compound; symmetry; functional; remark; result
Li2CdSnS4; Pmn2_1; r²SCAN; -; "strongest Raman line 333 cm-1; strongest Raman line percent of area 19; strongest Raman line efficiency 380 ×10⁻⁹ per cm per sr; total Raman efficiency 2000 ×10⁻⁹ per cm per sr; mean electronic permittivity 4.58"
MgCdO2; I-42d; r²SCAN; signs depend on the cell's orientation; "Pockels coefficient (r41) 2.40 pm/V; Pockels coefficient (r63) 2.34 pm/V"